{"compound": "bare W(110)", "system": "(cyclopentadienyl)tris(dimethylamido)hafnium adsorbed on a full inhibitor layer of 1-hexyne (bound by BuCCH → C6H9* + ½ H2; 5.4 per nm²), 1.48 nm² cell, gas at 10 Pa", "method": "transition-state theory on r²SCAN+rVV10", "remark": "not checked against measurements; with estimated vibrations", "log10 of the equilibrium fractional coverage by the intact molecule at 250 °C, ignoring reactions": -9.9}
{"compound": "NbSi2", "space_group": "P6222, No. 180", "system": "silicon-site vacancy", "method": "r²SCAN + transition-state theory with r²SCAN vibrations", "remark": "this method missed its lab check on diffusion in compounds", "log10 D_defect (cm²/s) at 300 °C, in-plane (⊥ c)": -6.8}
{"compound": "amorphous InGaZnO_x (In/Ga/Zn molar ratio 4/1/1)", "system": "O atom (neighbours Zn at 2.08 Å (which has 4 O), In at 2.11 Å (6 O), In at 2.16 Å (5 O), Zn at 2.38 Å (5 O); 2.33 Å from the defect) at interstitial H (charge 0; as H on metal; nearest metals Zn at 1.7 Å, In at 2.5 Å, In at 2.7 Å, Zn at 2.9 Å and In at 3.1 Å)", "method": "DFT (r2SCAN)", "remark": "a learned potential made the glass; the structure isn't a minimum in HSE06; this form is never the stable one in HSE06", "s-like net spin within the atom's PAW radius [electrons]": 0.005, "p component of the local spin magnetization in the PAW sphere [electrons]": 0.144}
{"compound": "hydrogenated amorphous silicon carbonitride (a-SiCN:H, 39 at.% H, Si36N22C28H54 cell)", "system": "one triplet O2 molecule, at rest in the lowest-energy site of one cell, centered 2.79 Å from the nearest atom of the pristine glass, shortest contact O–H 2.67 Å", "method": "r²SCAN+rVV10", "remark": "the glass is a bond-switching model; the search can miss sites where the gas takes an electron or reacts", "harmonic vibrational frequency of the guest's highest mode with the glass atoms frozen [cm⁻¹]": 1620, "harmonic wavenumber ν̃ of the 2nd highest guest mode in a rigid glass matrix [cm⁻¹]": 60, "3rd highest harmonic frequency of the guest (host atoms fixed) [cm⁻¹]": 60, "harmonic wavenumber ν̃ of the 4th highest guest mode in a rigid glass matrix [cm⁻¹]": 40}
{"compound": "reactant complex of the gas-phase protolysis Ir(MeCp)(cod) + HCOOH → Ir(HCOO)(cod) + MeCpH", "system": "singlet; MeCpH: 1-methylcyclopentadiene, cod: 1,5-cyclooctadiene", "method": "r²SCAN-D4//ωB97X-D3(BJ)", "remark": "not checked against measurements", "ΔH(298 K) relative to separated reactants [kJ mol⁻¹]": -37.9}
{"compound": "clean Cu(111)", "system": "reaction benzotriazole → C6H5N3* (with its ring open), supercell area 0.88 nm², p_gas = 10 Pa", "method": "transition-state theory on rev-vdW-DF2//r²SCAN+rVV10", "remark": "this method missed its lab check on sticking probabilities; with estimated vibrations", "log10 of the rate constant from the adsorbed state in s⁻¹ at 250 °C": 3.7}
{"compound": "ferroelectric orthorhombic HfO2", "system": "oxygen divacancy (V_O–V_O), charge-state-specific ground-state geometry", "method": "hybrid DFT (HSE06)", "remark": "an unsure charge correction; its two charges lie on unlike sites or axes; not checked against measurements", "d(ET − EV)/dp, -2/-4 level [meV/GPa]": 19, "pressure coefficient of the energy separation from the (-2/-4) level up to the CBM [meV/GPa]": -10}
{"compound": "Pca21-phase ZrO2 with yttrium on 6.25% of its cation sites, 1.56% of its O sites vacant to compensate and a further 1.56% vacant without compensation", "system": "σ = 0, one Zr30Y2O62 SQS supercell, coherent polarization reversal with polar/spacer layer exchange", "method": "HSE06 on r²SCAN+rVV10 geometries", "calculated electronic band gap (at the transition state) [eV]": 1.9}